Calculated properties

4H-CSi (space group P6₃mc), rhodium replacing silicon, 4H polytype, charge -1, spin 1, on the hexagonal site of Si, about Cs symmetry, nucleus: Si with 4 C at 1.84 to 1.90 Å, 3.1 Å from the atom with the most spin, mean of 2 alike / PBEsol on HSE06 geometries (remark: the ground state is unsure) / atomic spin population (Voronoi partitioning) 0.036 electrons
monoclinic HfO₂ (space group P2₁/c), tin replacing hafnium next to yttrium replacing hafnium, charge 0, spin 1/2, about C1 symmetry, nucleus: Sn with 6 O at 2.00 to 2.13 Å, part of the defect, 2.71 Å from the atom with the most spin / HSE06 / atomic spin population (Voronoi partitioning) -0.007 electrons / s contribution to the site's PAW-sphere spin magnetisation -0.003 electrons / N_p↑ − N_p↓ in the atom's PAW sphere -0.005 electrons / N_d↑ − N_d↓ in the atom's PAW sphere -0.002 electrons